Simulation summary

With HSE06 hybrid DFT, we obtain for LuRbO<sub>2</sub> [R-3m] a formation enthalpy of -2.54 eV/atom.

With HSE06 hybrid DFT, we obtain for Hf<sub>2</sub>Ti<sub>3</sub>VN<sub>6</sub> [P-3m1] (remark: doubtful: it includes the strain energy of another functional's geometry) a formation enthalpy of -1.63 eV/atom.

With r2SCAN meta-GGA, we obtain for Hf<sub>2</sub>RhZn [P4/mmm] a formation enthalpy of -0.55 eV/atom.

Calculations on NaCaClBr<sub>2</sub> [Cmcm] with PET-OMat-S (machine-learned potential) yield a formation enthalpy of -2.09 eV/atom.

Calculations on Ga6AsP2Sb3 [C2/m] with r²SCAN+SOC yield a formation enthalpy of 0.01 eV/atom.

With DFT (PBEsol), we obtain for Al<sub>5</sub>NAs<sub>4</sub> [Imm2] a formation enthalpy of -0.48 eV/atom.

With TM, we obtain for MgNi<sub>2</sub>Si<sub>2</sub> [I4/mmm] a formation enthalpy of -0.43 eV/atom.

Calculations on BaSr<sub>4</sub>N<sub>2</sub>S<sub>2</sub> [C2/m] with HSE06 hybrid DFT yield a formation enthalpy of -1.22 eV/atom.

With DFT (PBEsol), we obtain for Ti<sub>2</sub>Zr<sub>2</sub>GeSi [P4mm] a formation enthalpy of -0.51 eV/atom.

With MACE-MPA-0 (machine-learned potential), we obtain for HfTi4Mn [C2/m] a formation enthalpy of -0.10 eV/atom.

With HSE06 hybrid DFT, we obtain for In<sub>4</sub>LiI<sub>5</sub> [R-3m] a formation enthalpy of -0.72 eV/atom.

With r²SCAN+D3(BJ), we obtain for Ca<sub>2</sub>GeSiN<sub>4</sub> [I-4] a formation enthalpy of -1.19 eV/atom.